{"compound": "N–Nb pair (3-fold coordinated N) in 2-nm-thick HfO2 on top of 1.6-nm-thick SiO2", "method": "HSE06 trap levels in a Markov noise model with charge-sheet steps", "common logarithm of the RTN level in µV": 1.94}